Calculated properties

r²SCAN+rVV10 predicts that I41/amd Sn(110) on Fm-3m NdS(100) has a work per unit area to separate the interface into two free surfaces of 1.12 J m-2, a shortest interatomic distance across the interface of 3.23 angstrom and a work function of the film minus that of the substrate of 2.23 eV.

r²SCAN+rVV10 gives Pt(001) on top of Ca-terminated CaSnO3(010) (orthorhombic perovskite structure) (remark: this method failed a lab check: a work of adhesion's change between two substrates) a reversible work per unit area to separate the interface into two free surfaces of 1.44 J m-2, a work of adhesion (capped at twice the metal surface energy) of 1.44 J m-2 and a wetting angle of 115 degrees.

r²SCAN+rVV10 gives a film of PdCu3(100) on CuAu3(100) a work per unit area to separate the interface into two free surfaces of 3.28 J m-2, a shortest interatomic distance across the interface of 2.45 angstrom and a work function of the film minus that of the substrate of -0.237 eV.

r²SCAN+rVV10 predicts that P-1 Ca2V2O7(100) on R-3c Al2O3(01-12) has a work per unit area to separate the interface into two free surfaces of 1.68 J m-2, a shortest interatomic distance across the interface of 1.81 angstrom and an interface dipole potential of -0.235 eV.

r²SCAN+rVV10 gives a film of NbGe2(0001) on Cu(111) a work per unit area to separate the interface into two free surfaces of 3.31 J m-2, a shortest interatomic distance across the interface of 2.47 angstrom and a work function of the film minus that of the substrate of -0.517 eV.

r²SCAN+rVV10 predicts that a film of BaPdS2(110) on GeSb2Te4(0001) has a work per unit area to separate the interface into two free surfaces of 0.324 J m-2, a shortest interatomic distance across the interface of 3.26 angstrom and an interface dipole potential of -0.902 eV.

r²SCAN+rVV10 gives a film of HfSe3(001) on Bi2Sn2O7(110) a work per unit area to separate the interface into two free surfaces of 0.260 J m-2, a shortest interatomic distance across the interface of 3.03 angstrom and an interface dipole potential of -0.515 eV.

r²SCAN+rVV10 gives a film of PbSe(111) on GeSb2Te4(0001) a work per unit area to separate the interface into two free surfaces of 0.354 J m-2, a shortest interatomic distance across the interface of 3.46 angstrom and an interface dipole potential of -0.217 eV.

r²SCAN+rVV10 gives a film of Ba2SnO4(001) on SiC2N4(100) a work per unit area to separate the interface into two free surfaces of 0.641 J m-2, a shortest interatomic distance across the interface of 1.58 angstrom and an interface dipole potential of -2.60 eV.

r²SCAN+rVV10 predicts that a film of Cu(110) on PbF2(110), coincidence cell 3 (remark: this method failed a lab check: work of separation) has a work per unit area to separate the interface into two free surfaces of 0.673 J m-2.

r²SCAN+rVV10 predicts that a film of BaO(100) on trigonal La2O3(0001) has a work per unit area to separate the interface into two free surfaces of 0.631 J m-2, a shortest interatomic distance across the interface of 2.39 angstrom and an interface dipole potential of -1.44 eV.

r²SCAN+rVV10 gives a film of orthorhombic perovskite BaTiO3(100) on Cu2CdGeTe4(001) a work per unit area to separate the interface into two free surfaces of 0.610 J m-2, a shortest interatomic distance across the interface of 1.93 angstrom and an interface dipole potential of -0.219 eV.